DFT results

r²SCAN gives an O atom (neighbours Zn at 1.87 Å (which has 4 O), Zn at 1.88 Å (4 O), Zn at 1.93 Å (4 O); 2.84 Å from the defect) at an O vacancy with one H 3.9 Å away (charge -1; as H on metal; the missing O was bonded to 4 Zn; the metals nearest to the vacant site are Zn at 1.6 Å, Zn at 1.8 Å, Zn at 1.9 Å, Zn at 2.1 Å and Zn at 2.9 Å) in amorphous ternary oxide containing gallium and zinc in a mole ratio of 1 to 2 (remark: not checked against measurements; a learned potential made the glass; it may ionize in a larger cell; metals trap two of the electrons, and in HSE06 such forms are almost never as stable as charge +1; without the cell's charged background, about 0.2 eV higher per unit of positive charge; with the core hole its sign may differ) an O 1s XPS binding energy shift (initial-state approximation) referenced to the mean of all O sites in the defect-free film of -0.78 eV and an O 1s binding energy shift in the initial-state approximation, relative to the same atom without the defect of -0.95 eV.
r²SCAN predicts that an O atom (bonded to 2 In and 2 Zn; to 2 In, 1 Ga and 2 Zn without the defect; 3.25 Å from the defect) at interstitial H (charge +1; as a hydroxyl; nearest metals In at 2.5 Å, Zn at 2.5 Å, Zn at 2.8 Å, In at 2.9 Å and In at 3.0 Å) in amorphous In-Ga-Zn oxide (In:Ga:Zn = 3:2:1) (remark: not checked against measurements; a learned potential made the glass; without the cell's charged background, about 0.2 eV higher per unit of positive charge; with the core hole its sign may differ) has an O 1s XPS binding energy shift (initial-state approximation) referenced to the mean of all O sites in the defect-free film of -0.15 eV and an O 1s binding energy shift in the initial-state approximation, relative to the same atom without the defect of 0.36 eV.
r²SCAN predicts that an O atom (bonded to 2 In and 2 Zn; 2.89 Å from the defect) at an O vacancy holding one H (charge -1; as H on metal; the missing O was bonded to 2 In and 1 Zn; nearest metals In at 1.4 Å, In at 2.0 Å, Zn at 3.1 Å, Zn at 3.2 Å and In at 3.7 Å) in amorphous In-Zn oxide (In:Zn = 2:1) (remark: not checked against measurements; a learned potential made the glass; metals trap two of the electrons, and in HSE06 such forms are almost never as stable as charge +1; includes a lasting rearrangement of the glass; without the cell's charged background, about 0.2 eV higher per unit of positive charge; with the core hole its sign may differ) has an O 1s XPS binding energy shift (initial-state approximation) referenced to the mean of all O sites in the defect-free film of -0.35 eV and an O 1s binding energy shift in the initial-state approximation, relative to the same atom without the defect of -0.16 eV.
r²SCAN gives an O atom (bonded to 2 In and 1 Zn; 3.93 Å from the defect) at an O vacancy holding two H (charge 0; as two H on metals; the missing O was bonded to 4 Zn; nearest metals Zn at 1.9 Å, Zn at 1.9 Å, Zn at 1.9 Å, Zn at 2.2 Å and Ga at 3.5 Å) in amorphous 5:1:6 indium-gallium-zinc oxide (remark: not checked against measurements; a learned potential made the glass; with the core hole its sign may differ) an O 1s XPS binding energy shift (initial-state approximation) referenced to the mean of all O sites in the defect-free film of -0.28 eV and an O 1s binding energy shift in the initial-state approximation, relative to the same atom without the defect of 0.00 eV.
r²SCAN gives an O atom (bonded to 4 In; 2.83 Å from the defect) at an O vacancy (charge 0; the missing O was bonded to 2 In and 2 Ga; nearest metals Ga at 1.6 Å, Ga at 1.7 Å, In at 2.6 Å, In at 2.8 Å and Ga at 3.4 Å) in amorphous ternary oxide containing indium and gallium in a mole ratio of 2 to 1 (remark: not checked against measurements; a learned potential made the glass; includes a lasting rearrangement of the glass; with the core hole its sign may differ) an O 1s XPS binding energy shift (initial-state approximation) referenced to the mean of all O sites in the defect-free film of 0.31 eV and an O 1s binding energy shift in the initial-state approximation, relative to the same atom without the defect of -0.03 eV.
r²SCAN gives an O atom (bonded to 1 In and 2 Ga; 1.65 Å from the defect) at interstitial H (charge +1; as a hydroxyl; nearest metals Ga at 2.3 Å, Ga at 2.5 Å, Ga at 2.6 Å, In at 2.8 Å and In at 2.9 Å) in amorphous ternary oxide containing indium and gallium in a mole ratio of 1 to 2 (remark: not checked against measurements; a learned potential made the glass; without the cell's charged background, about 0.2 eV higher per unit of positive charge; with the core hole its sign may differ) an O 1s XPS binding energy shift (initial-state approximation) referenced to the mean of all O sites in the defect-free film of 0.15 eV and an O 1s binding energy shift in the initial-state approximation, relative to the same atom without the defect of 0.30 eV.
r²SCAN predicts that an O atom (neighbours Ga at 1.88 Å (which has 4 O), Ga at 1.90 Å (5 O), Ga at 1.91 Å (4 O); 2.16 Å from the defect) at an O vacancy (charge +2; the missing O was bonded to 2 Ga and 1 Zn; nearest metals Ga at 2.1 Å, Ga at 2.5 Å, Zn at 2.6 Å, Ga at 2.9 Å and Ga at 3.3 Å) in amorphous ternary oxide containing gallium and zinc in a mole ratio of 5 to 1 (remark: not checked against measurements; a learned potential made the glass; includes a lasting rearrangement of the glass; without the cell's charged background, about 0.2 eV higher per unit of positive charge; with the core hole its sign may differ) has an O 1s XPS binding energy shift (initial-state approximation) referenced to the mean of all O sites in the defect-free film of 0.88 eV and an O 1s binding energy shift in the initial-state approximation, relative to the same atom without the defect of 0.98 eV.
r²SCAN predicts that an O atom (bonded to 1 In and 2 Ga; 2.84 Å from the defect) (the higher in shift of 2 such) at an O vacancy holding two H (charge 0; as two H on metals; the missing O was bonded to 1 In and 2 Ga; nearest metals Ga at 1.8 Å, In at 2.2 Å, Ga at 2.4 Å, Ga at 3.4 Å and Ga at 3.8 Å) in amorphous 2:3:1 indium-gallium-zinc oxide (remark: not checked against measurements; a learned potential made the glass; with the core hole its sign may differ) has an O 1s XPS binding energy shift (initial-state approximation) referenced to the mean of all O sites in the defect-free film of 0.20 eV and an O 1s binding energy shift in the initial-state approximation, relative to the same atom without the defect of -0.06 eV.